Simulation summary

With HSE06, we obtain for Cs2CdTcCl6 [#225] a calculated smallest valence-to-conduction band separation at the same k-point of 1.93 eV. Calculations on double perovskite Ca2FeOsO6 with r²SCAN yield a μ_0M_s of 0.21 T and a FM stabilisation energy against the most favourable competing order of 11.1 meV per magnetic atom. With r²SCAN, we obtain for Na3Mg2Cd4P5 [#166] a heat of formation of -0.43 eV per atom. Calculations on NbVO3F3 [#5] with r2SCAN+rVV10 yield a heat of formation of -2.93 eV per atom. Calculations on FeOF [#31] with HSE06 yield a volume per atom of 11.1 Å³ per atom. Calculations on V2BO4 [#227] with GGA-PBE yield a heat of formation of -2.17 eV per atom. Calculations on NaLaS2 [R3m] with G₀W₀@r2SCAN, before the exciton yield a one-shot GW bandgap before subtracting the exciton binding energy of 3.87 eV. With HSE06, we obtain for orthorhombic InS a calculated E_gap of 1.80 eV. Experimentally, InS (Pnnm) has a band gap of 1.9 eV (orthorhombic).